Computed values

compound  system  functional  remark  result
cyclo[CH(Si)CHCHCHCH](ads) on CoSi₂(111), Si-terminated  -  rev-vdW-DF2  this method missed its lab check  formation energy (gas-phase references: SiH₄, CH₄, H₂) 4.91 eV
SiH adsorbed on the Mo(111) surface  -  r2SCAN+rVV10//rev-vdW-DF2  the same calculation in rev-vdW-DF2 missed its lab check  formation energy ΔE_f with respect to gaseous SiH₄ and H₂ -2.24 eV
CHOH adsorbed on the Ir(111) surface  -  rev-vdW-DF2  this method missed its lab check  formation energy (gas-phase references: CH₄, H₂O, H₂) 0.93 eV
SiH* on Co/Si-terminated CoSi(100) with Si* preadsorbed at 12.8 nm⁻²  A = 1.17 nm²  RPBE//rev-vdW-DF2  the same calculation in rev-vdW-DF2 missed its lab check on clean surfaces; the surface itself rearranges; the layer rearranges into a higher form than its reference, and a lower one may exist  formation energy ΔE_f with respect to gaseous SiH₄ and H₂ 0.37 eV; change in adsorbate binding energy from the clean surface (positive = weakened, negative = strengthened) 0.49 eV
F_O in a-InGaZnO₄  threefold O site in the pristine host with Ga at 1.82 Å and In at 2.10 and 2.11 Å, E_F = E_C, ½F₂ and ½O₂ as references  HISS  a learned potential made the glass; not checked against measurements; one site in one model; includes a lasting rearrangement of the glass  formation energy in charge state -1 0.51 eV
water interstitial (H2O or 2 OH) in amorphous In-Ga-Zn oxide of atomic ratio In:Ga:Zn = 1:1:4  at a site beside a void where it rests at charge 0 as two hydroxyls, with O bonded to Zn at 2.11 Å, In at 2.26 Å, and O bonded to Zn at 1.97 Å, Zn at 2.08 Å, Zn at 2.18 Å, Fermi level at the conduction band minimum, against water vapour  r²SCAN  a learned potential made the glass; not checked against measurements, and a related check on crystals missed; without dispersion; one site in one model; includes a lasting rearrangement of the glass  formation energy in charge state 0 -1.14 eV
Ni(cyclo[CCHCHCHCH])(CH2CHCH2) adsorbed on Al/Ni-terminated NiAl(110) precovered with 12.8 Al per nm²  A = 0.94 nm²  r2SCAN+rVV10//rev-vdW-DF2  the same calculation in rev-vdW-DF2 missed its lab check on clean surfaces; the surface itself rearranges; an adsorbed state may be short-lived  formation energy relative to Ni(s), CH₄(g) and H₂(g) 9.15 eV; change in adsorbate binding energy from the clean surface (positive = weakened, negative = strengthened) -0.49 eV
germanium vacancy close to the interface between SiO₂ and Si₀.₇₅Ge₀.₂₅(001) strained to the Si lattice constant  2.1 Å into the Si0.75Ge0.25 from interface 1, at a site bonded to 1 Ge + 3 Si, Fermi level at the VBM of Si0.75Ge0.25, against Ge  HSE06  one site in one model; not checked against measurements  defect formation energy in charge state +1 2.17 eV; defect formation energy in charge state -2 3.52 eV